According to r2SCAN+D3(BJ), a neutral O vacancy (site 6 of 7) in K2Cu3Ge5O14 (P-1) (48-atom cell) has a total magnetization of the cell of 6 μB and a maximum spin magnetic moment on a single atom of 0.692 μB.

At the mBEEF level, Ca_Cu in CuSiO3 (Pmma) (1 out of 8) (remark: not the ground state) shows a total magnetization of the cell of 7 μB and a maximum spin magnetic moment on a single atom of 0.723 μB.

At the r2SCAN+rVV10 level, Hg_Ga in GaAl4N5 (I4/m) (1 out of 4) (remark: doubtful: the moment doesn't fit the electron count, so bands are partly filled on this k-mesh) shows a total magnetization of the cell of 0.852 μB and a maximum spin magnetic moment on a single atom of 0.160 μB.

At the HLE16 level, a neutral Mn-on-Co antisite in Co2Mn3O8 (C2/m) (26-atom cell) shows a total magnetization of the cell of 4 μB and a maximum spin magnetic moment on a single atom of 4.593 μB.

According to HSE, Cr substituting for Zr in rock-salt ZrN (Fm-3m) (6.25% Cr) (remark: doubtful) has a total magnetization of the cell of 2.679 μB.

At the DD-r2SCANH level, Mo_Mg in antifluorite Mg2Ge (1 out of 32) shows a total magnetization of the cell of 4 μB.

At the GGA-PBEsol level, neutral V_K in KMgBi (P4/nmm) (simulation box of 24 atoms) (remark: doubtful) shows a total magnetization of the cell of 0.156 μB and a maximum spin magnetic moment on a single atom of 0.011 μB.

At the r2SCAN+rVV10 level, Be_Ge in wurtz-stannite Ag2CdGeS4 (1 out of 4) (remark: doubtful: the moment doesn't fit the electron count, so bands are partly filled on this k-mesh) shows a total magnetization of the cell of 0.863 μB and a maximum spin magnetic moment on a single atom of 0.156 μB.